| Compound | Symmetry | System | Theory | Remark | Formation energy with Fermi level in mid gap [eV] |
|---|---|---|---|---|---|
| Tb<sub>3</sub>WO<sub>6</sub>(BO<sub>3</sub>) | P6<sub>3</sub> | substitutional F impurity at the O site (F<sub>O</sub>), Wyckoff position 6c at (0.2, 0.73, 0.67), growth conditions giving the defect its lowest formation energy | r2SCAN with HSE06 band edges | further charges may be stable | -0.64 |